{"formula": "aqueous conversion of [Pt(C2O4)(OH)2(H2O)2] (octahedral, singlet, ligand bound by 2 carboxyl O) to [Pt(C2HO4)(OH)3(H2O)2] (octahedral, singlet, ligand bound by 1 carboxyl O, protonated at carboxyl O)", "case": "balanced by liquid water; ligand, in any protonation state: oxalate", "xc": "ωB97M-V/SMD//B3LYP-D4 with no outer waters", "remark": "not checked against measurements", "ΔG° at 25 °C [kJ mol⁻¹]": 29.7}
{"formula": "aqueous conversion of [Nb(O2)3(H2O)2]⁻ (roughly dodecahedral, singlet, ligand bound by 6 O) to [Nb(O2)3(H2O)]⁻ (capped octahedral, singlet, ligand bound by 6 O)", "case": "balanced by liquid water; ligand, in any protonation state: peroxide", "xc": "PBE0-D3(BJ)/SMD//B3LYP-D4 with no outer waters", "remark": "not checked against measurements", "ΔG° at 25 °C [kJ mol⁻¹]": -15.0}
{"formula": "aqueous conversion of [Sr(C3H2O4)(H2O)7] (square antiprismatic, singlet, ligand bound by 1 carboxyl O) to [Sr(C3H2O4)(H2O)6] (capped trigonal prismatic, singlet, ligand bound by 1 carboxyl O)", "case": "balanced by liquid water; ligand, in any protonation state: malonate", "xc": "r²SCAN-D4/SMD//B3LYP-D4 with no outer waters", "remark": "not checked against measurements", "ΔG° at 25 °C [kJ mol⁻¹]": 6.2}
{"formula": "the aqueous conversion of [VOF(OH)2(H2O)]⁻ (square pyramidal, doublet) to [VOF(OH)2(H2O)]⁻ (trigonal bipyramidal, doublet)", "xc": "ωB97M-V/SMD//B3LYP-D4 with 12 explicit outer waters and a learned potential's vibrations", "remark": "not checked against measurements; unsure by about 10 kJ/mol", "ΔG° at 25 °C [kJ mol⁻¹]": 8.0}
{"formula": "aqueous conversion of [La(C2H7O7P2)(H2O)7]²⁺ (capped square antiprismatic, singlet, ligand bound by 2 phosphoryl O, protonated at alcohol O and phosphoryl O ×3) to [La(C2H7O7P2)(H2O)8]²⁺ (capped square antiprismatic, singlet, ligand bound by 1 phosphoryl O, protonated at alcohol O and phosphoryl O ×3)", "case": "balanced by liquid water; ligand, in any protonation state: 1-hydroxyethane-1,1-diphosphonate", "xc": "PBE0-D3(BJ)/SMD//B3LYP-D4 with no outer waters", "remark": "not checked against measurements", "ΔG° at 25 °C [kJ mol⁻¹]": 18.3}
{"formula": "aqueous conversion of [Au(C3H2O4)(OH)(H2O)] (square planar, singlet, ligand bound by 2 carboxyl O) to [Au(C3H3O4)(OH)2] (square planar, singlet, ligand bound by 2 carboxyl O, protonated at carboxyl O)", "case": "balanced by liquid water; ligand, in any protonation state: malonate", "xc": "r²SCAN-D4/SMD//B3LYP-D4 with no outer waters", "remark": "not checked against measurements", "ΔG° at 25 °C [kJ mol⁻¹]": 16.3}
{"formula": "the aqueous conversion of [Zr(C4H4O4)(OH)2(H2O)2] (distorted octahedral, singlet, ligand bound by 2 carboxyl O) to [Zr(C4H5O4)(OH)3(H2O)2] (octahedral, singlet, ligand bound by 1 carboxyl O, protonated at carboxyl O)", "case": "balanced by liquid water; ligand, in any protonation state: succinate", "xc": "r²SCAN-D4/SMD//B3LYP-D4 with no outer waters", "remark": "not checked against measurements", "ΔG° at 25 °C [kJ mol⁻¹]": -6.4}
{"formula": "aqueous conversion of [WO(C6H4O2)(C6H5O2)2] (distorted octahedral, singlet, ligand bound by 4 phenolic O and 1 phenolic OH, protonated at coordinated phenolic O and phenolic O) to [WO(C6H4O2)(C6H5O2)2(H2O)] (octahedral, singlet, ligand bound by 4 phenolic O, protonated at phenolic O ×2)", "case": "balanced by liquid water; ligand, in any protonation state: catecholate", "xc": "r²SCAN-D4/SMD//B3LYP-D4 with no outer waters", "remark": "not checked against measurements", "ΔG° at 25 °C [kJ mol⁻¹]": 11.8}
{"formula": "aqueous conversion of [ReO3(C4H5O6)(H2O)] (distorted octahedral, singlet, ligand bound by 1 alcohol O and 1 carboxyl O, protonated at alcohol O and carboxyl O ×2) to [ReO2(C4H4O6)(OH)(H2O)] (octahedral, singlet, ligand bound by 1 alcohol O and 1 carboxyl O, protonated at alcohol O and carboxyl O)", "case": "balanced by liquid water; ligand, in any protonation state: L-tartrate", "xc": "LC-ωPBE-D3(BJ)/SMD//B3LYP-D4 with no outer waters", "remark": "not checked against measurements", "ΔG° at 25 °C [kJ mol⁻¹]": 10.0}
{"formula": "aqueous conversion of [Y(C5H7O2)(OH)(H2O)5]⁺ (square antiprismatic, singlet, ligand bound by 2 carbonyl O) to [Y(C5H7O2)(OH)(H2O)4]⁺ (pentagonal bipyramidal, singlet, ligand bound by 2 carbonyl O)", "case": "balanced by liquid water; ligand, in any protonation state: acetylacetonate", "xc": "LC-ωPBE-D3(BJ)/SMD//B3LYP-D4 with no outer waters", "remark": "not checked against measurements", "ΔG° at 25 °C [kJ mol⁻¹]": -9.3}
{"formula": "aqueous conversion of [La(C10H12N2O8)(H2O)3]⁻ (roughly capped square antiprismatic, singlet, ligand bound by 2 amine N and 4 carboxyl O) to [La(C10H12N2O8)]⁻ (octahedral, singlet, ligand bound by 2 amine N and 4 carboxyl O)", "case": "balanced by liquid water; ligand, in any protonation state: ethylenediaminetetraacetate", "xc": "r²SCAN-D4/SMD//B3LYP-D4 with no outer waters", "remark": "not checked against measurements", "ΔG° at 25 °C [kJ mol⁻¹]": -5.8}
{"formula": "aqueous conversion of [Zr(C2H4NO2)(OH)2(H2O)3]⁺ (pentagonal bipyramidal, singlet, ligand bound by 1 amine N and 1 carboxyl O) to [Zr(C2H5NO2)(OH)3(H2O)2]⁺ (octahedral, singlet, ligand bound by 1 carboxyl O, protonated at amine N)", "case": "balanced by liquid water; ligand, in any protonation state: glycinate", "xc": "r²SCAN-D4/SMD//B3LYP-D4 with no outer waters", "remark": "not checked against measurements", "ΔG° at 25 °C [kJ mol⁻¹]": -3.5}
{"formula": "aqueous conversion of [TeO(H2PO4)2(OH)3]⁻ (octahedral, singlet, ligand bound by 2 phosphoryl O, protonated at phosphoryl O ×4) to [Te(HPO4)(H2PO4)(OH)4]⁻ (octahedral, singlet, ligand bound by 2 phosphoryl O, protonated at phosphoryl O ×3)", "case": "balanced by liquid water; ligand, in any protonation state: phosphate", "xc": "r²SCAN-D4/SMD//B3LYP-D4 with no outer waters", "remark": "not checked against measurements", "ΔG° at 25 °C [kJ mol⁻¹]": 3.7}
{"formula": "aqueous conversion of [Pt(C2H7NO)2]²⁺ (square planar, singlet, ligand bound by 2 alcohol OH and 2 amine N, protonated at coordinated alcohol O ×2) to [Pt(C2H7NO)2(H2O)2]²⁺ (square planar, singlet, ligand bound by 2 amine N, protonated at alcohol O ×2)", "case": "balanced by liquid water; ligand, in any protonation state: ethanolamine", "xc": "LC-ωPBE-D3(BJ)/SMD//B3LYP-D4 with no outer waters", "remark": "not checked against measurements", "ΔG° at 25 °C [kJ mol⁻¹]": 26.5}
{"formula": "aqueous conversion of [Ge(C6H4NO2)(OH)3(H2O)] (distorted octahedral, singlet, ligand bound by 1 carboxyl O and 1 ring N) to [Ge(C6H4NO2)(OH)3] (trigonal bipyramidal, singlet, ligand bound by 1 carboxyl O and 1 ring N)", "case": "balanced by liquid water; ligand, in any protonation state: picolinate", "xc": "PBE0-D3(BJ)/SMD//B3LYP-D4 with no outer waters", "remark": "not checked against measurements", "ΔG° at 25 °C [kJ mol⁻¹]": -16.3}
{"formula": "aqueous conversion of [Y(C2O4)(OH)(H2O)5] (dodecahedral, singlet, ligand bound by 2 carboxyl O) to [Y(C2O4)(OH)(H2O)4] (pentagonal bipyramidal, singlet, ligand bound by 2 carboxyl O)", "case": "balanced by liquid water; ligand, in any protonation state: oxalate", "xc": "ωB97M-V/SMD//B3LYP-D4 with no outer waters", "remark": "not checked against measurements", "ΔG° at 25 °C [kJ mol⁻¹]": -7.9}